Formula	Symmetry	System	Method	Result
cubic germanium carbide	Fm-3m	on the lattice of SiC	PBEsol	mean distance to the closest neighbouring atom 2.018 Å; avg. NN distance at the Ge site (6 neighbors) 2.018 Å
hexagonal Ba2Cu2PSb	P-6m2	+3% biaxial strain in the (0001) plane, other dimensions held	PBEsol	mean distance to the closest neighbouring atom 2.856 Å; shortest Cu–X distance (X in the first shell) 2.585 Å; longest Cu–X distance (X = first-shell neighbor) 2.585 Å